DFT results

At the HSE06 level, hexagonal La2O3 (+1.8% shear strain between [11-20] and [1-100]) shows a calculated smallest direct gap of 5.439 eV, an energy relative to the unstrained cell of 0.744 meV/atom and a shear stress of 0.802 GPa. In the lab, La2O3 (C-form, Ia-3) shows an optical gap of 5.6 eV (film, onset of strong absorption, UV absorption edge).